Computed values

When the Li-terminated LiAlO₂(101) (γ-LiAlO2 structure)–W(110) interface is calculated with r2SCAN+rVV10 with HSE06 band edges, the Schottky barrier height for electrons is 1.62 eV.

When cubic AcH₂(111)/orthorhombic GeS(001) is calculated with r2SCAN+rVV10 with HSE06 band edges (remark: this method failed a lab check: a barrier's change between two metals on one substrate), the Schottky barrier height for electrons is 0.94 eV and the Schottky barrier height for holes is 0.75 eV.